Calculated properties

At the r²SCAN level, P on S's site in InAlS3 (C2/m) shows a room-temperature spectral width of the acceptor emission of 0.50 eV and a Huang–Rhys parameter S of the defect center of 36.7.
At the r2SCAN+rVV10 level, a Te dopant on an I site (TeI) in NaSr6N3I4 (R-3m) shows a room-temperature spectral width of the acceptor emission of 0.33 eV and a Huang–Rhys parameter S of the defect center of 11.3.